Sb6SSe3Te5 in P1 by HSE06+D3(BJ) => theoretical largest Eg near the Fermi energy 0.435 eV, theoretical HOMO-LUMO energy gap ΔEHL 0.435 eV
bcc tantalum, substitutional barium, substitution level 1/32 by r2SCAN meta-GGA => density of electronic states g(E) within roughly 0.4 eV on either side of the Fermi level 1.151 states/eV per atom
SrCaPtAu(110) in #216, slab thickness = 7.6 Å by r²SCAN+rVV10 (remark: doubtful) => density of electronic states g(E) within roughly 0.2 eV on either side of the Fermi level 0.387 states/eV per atom
plutonium(III) oxysulfide (Pu2O2S) in #164, (10-11)-oriented surface, slab thickness = 8.8 Å by DFT (PBEsol) (remark: doubtful) => work function 2.41 eV
ScIrSn in #189 by PET-MAD-S 1.6 (machine-learned potential) => E_form -0.87 eV atom⁻¹
Ba2BiNbO6 in #12 by r2SCAN meta-GGA => a-axis length 10.46 angstrom, unit cell dimension b 6.044 angstrom, unit-cell parameter c 6.111 angstrom
TiO2-II in Pbcn, Gd substituting for Ti, 1 in 8 by r2SCAN meta-GGA => total spin magnetic moment of the cell 6 μB, maximum atom-resolved spin moment 6.691 μB
In4GaAl3N8 in #6 by r2SCAN meta-GGA => a-axis length 7.876 angstrom, unit cell dimension b 3.309 angstrom, unit-cell parameter c 7.966 angstrom
Al3N2P in #119 by HSE06 hybrid DFT => theoretical largest Eg near the Fermi energy 0.918 eV, theoretical HOMO-LUMO energy gap ΔEHL 0.918 eV
In12GaSn3 in P4/mmm, neutral Sn-on-In antisite (site 5 of 5), 32-atom cell by r2SCAN meta-GGA (remark: doubtful) => density of electronic states g(E) within roughly 0.4 eV on either side of the Fermi level 0.486 states/eV per atom
Sr2IrRh4Sb3 in #115, neutral antimony vacancy (5-fold site), 30 atoms per supercell, pure elements as reference by optB88-vdW (remark: doubtful: it includes the strain energy of another functional's geometry) => E_f 3.25 eV
copper(III) fluoride (CuF3), neutral copper vacancy in a sheet, 32 atoms per supercell by r2SCAN meta-GGA (remark: doubtful: two programs disagree under PBEsol) => theoretical HOMO-LUMO energy gap ΔEHL 1.080 eV
Mn2CoCu3Ni2 in #69 by DFT (PBEsol) => theoretical band gap 0.00 eV
Pd2In3 in #164, yttrium incorporated on the indium sublattice (11-fold site), substitution level 1/18 by PET-OMAD-S (machine-learned potential) => substitutional energy -0.62 eV
InGa2AsSb2(010) in #8, slab thickness = 4.3 Å by r2SCAN meta-GGA => surface energy γ 0.42 J m-2
V4Ru3Co(110) in #123, slab thickness = 4.2 Å by DFT (PBEsol) => magnetization M 0.00 μB per atom
La2Cu2O5(100) in #55, slab thickness = 10.8 Å by r²SCAN+SOC => work function 3.38 eV
Cu4Zn3 in R-3, Ga substituting for Zn, 1 in 12 by BEEF-vdW => density of electronic states g(E) within roughly 0.4 eV on either side of the Fermi level 0.259 states/eV per atom
Rb2CdZn2S4(010) in #12, slab thickness = 3.9 Å by r2SCAN meta-GGA => ionisation energy 4.62 eV
HfZr2S6, tantalum incorporated on the hafnium sublattice in a sheet, substitution level 1/4 by r2SCAN meta-GGA => a-axis length 6.319 angstrom, thickness excluding van der Waals radii 2.902 angstrom, ⟨d⟩ from the doped site to its 6 NNs 2.472 angstrom, relative change in area per atom -1.381 %
Ga6Al9As2P10Sb3 in #5, pair arrangement: intermediate by DFT-LDA => theoretical largest Eg near the Fermi energy 0.845 eV, theoretical HOMO-LUMO energy gap ΔEHL 0.845 eV
Sc4AuZnGa2 in #166, copper incorporated on the zinc sublattice, substitution level 1/4 by r2SCAN meta-GGA => a-axis length 4.733 angstrom, unit-cell parameter c 23.22 angstrom, ⟨d⟩ from the doped site to its 8 NNs 2.875 angstrom, change in cell volume per atom -0.501 %
Ca6Sc2N2BiSb3 in #5 by DFT (PBEsol) => density of electronic states g(E) within roughly 0.4 eV on either side of the Fermi level 0.079 states/eV per atom, alloy formation enthalpy from the Immm parent compounds Ca3ScNSb2 and Ca3ScNBi2 0.843 meV per atom
RhPd3Te6 in #146, bromine incorporated on the tellurium sublattice (site 2 of 2), substitution level 1/18 by r2SCAN meta-GGA => density of electronic states g(E) within roughly 0.4 eV on either side of the Fermi level 0.531 states/eV per atom